oxygen vacancy in amorphous indium–gallium–zinc oxide (In:Ga:Zn atomic ratio 1:3:2) (168-atom supercell, sample 3) was studied in HSE06 + transition-state theory with r2SCAN prefactors (remark: a learned potential made the glass; not checked against measurements), where its activation energy Ea for diffusion of the defect with charge +2 between 100 and 400 °C equals 1.25 eV and its log10 of the frequency factor D0 for diffusion in cm²/s, charge +2, 100–400 °C equals -1.9.
V_O defect in amorphous InGaZnO4 with a low density of 4.75 g/cm³ (168-atom supercell, sample 1) was studied in HISS + transition-state theory with r2SCAN prefactors (remark: a learned potential made the glass; not checked against measurements), where its activation energy Ea for diffusion of the defect with charge +2 between 100 and 400 °C equals 1.63 eV and its log10 of the frequency factor D0 for diffusion in cm²/s, charge +2, 100–400 °C equals -1.9.
oxygen vacancy in amorphous mixed In–Ga oxide, metal ratio In:Ga = 2:1 (180-atom supercell, sample 1) was studied in HISS + transition-state theory with r2SCAN prefactors (remark: a learned potential made the glass; not checked against measurements), where its activation energy Ea for diffusion of the defect with charge +2 between 100 and 400 °C equals 1.39 eV and its log10 of the frequency factor D0 for diffusion in cm²/s, charge +2, 100–400 °C equals -0.8.
oxygen vacancy in amorphous indium–gallium–zinc oxide (In:Ga:Zn atomic ratio 3:2:1) (174-atom supercell, sample 5) was studied in DD-PBE0 + transition-state theory with r2SCAN prefactors (remark: a learned potential made the glass; not checked against measurements), where its activation energy Ea for diffusion of the defect with charge +2 between 100 and 400 °C equals 1.32 eV and its log10 of the frequency factor D0 for diffusion in cm²/s, charge +2, 100–400 °C equals -1.2.
an O vacancy in amorphous Ga-Zn oxide (Ga:Zn = 1:1) (162-atom sample no. 6) was studied in r2SCAN + transition-state theory (remark: a learned potential made the glass; not checked against measurements), where its activation energy Ea for diffusion of the defect with charge +2 between 100 and 400 °C equals 1.54 eV and its log10 of the frequency factor D0 for diffusion in cm²/s, charge +2, 100–400 °C equals -2.7.
Within DD-PBE0 + transition-state theory with r2SCAN prefactors, H_i in a-In-Ga-Zn-O (In:Ga:Zn = 1:1:2) (162-atom supercell, sample 7) (remark: a learned potential made the glass; the activation energy is too high, to judge by measurements; corrected for the glass's own relaxation) is found to have an activation energy Ea for diffusion of the defect with charge +1 between 100 and 400 °C of 1.27 eV and a log10 of the frequency factor D0 for diffusion in cm²/s, charge +1, 100–400 °C of -1.0.
oxygen vacancy in amorphous indium–gallium–zinc oxide (In:Ga:Zn atomic ratio 3:1:1) (168-atom supercell, sample 2) was studied in HSE06 (relaxed in HSE06) + transition-state theory with r2SCAN prefactors (remark: a learned potential made the glass; not checked against measurements), where its activation energy Ea for diffusion of the defect with charge +2 between 100 and 400 °C equals 1.57 eV and its log10 of the frequency factor D0 for diffusion in cm²/s, charge +2, 100–400 °C equals -1.7.
oxygen vacancy in amorphous mixed In–Zn oxide, metal ratio In:Zn = 1:1 (162-atom supercell, sample 4) was studied in DD-PBE0 + transition-state theory with r2SCAN prefactors (remark: a learned potential made the glass; not checked against measurements; the highest saddle's energy is only estimated), where its activation energy Ea for diffusion of the defect with charge +2 between 100 and 400 °C equals 1.42 eV and its log10 of the frequency factor D0 for diffusion in cm²/s, charge +2, 100–400 °C equals -1.6.